We ran DFT (PBEsol) on a (10-10) film of GaTi₂ (ca. 8 Å thick, outermost gallium exchanged for silver) and found that its mean distance to the nearest neighbour is 2.563 Å, its height between the outermost atoms is 6.580 Å and its distance from a replaced site to the nearest atom of the rest of the film is 2.597 Å.
We ran DFT (LDA) on orthorhombic SnSi₂Ge₃ in Imm2 (remark: doubtful) and found that its mean electron effective mass is 0.27 electron masses.
We ran r2SCAN+D3(BJ)-ATM on tin replacing gallium in a sheet of GaTeCl (1 out of 12) (remark: doubtful: it includes the strain energy of another functional's geometry) and found that its substitution energy is 1.41 eV.
We ran r2SCAN+D3(BJ) on a neutral vacant aluminum site in trigonal AlIn₂NP₂ in P3m1 (24-atom supercell, referenced to the pure elements) (remark: doubtful: it includes the strain energy of another functional's geometry) and found that its formation energy is 3.16 eV.